DFT results

Q: What does HSE06 give for a neutral vacancy on the Cl sublattice (V_Cl) in CsMnBiCl₆ [P312, #149] (27-atom cell)?
A: The maximum site-projected spin moment is 4.608 μ_B.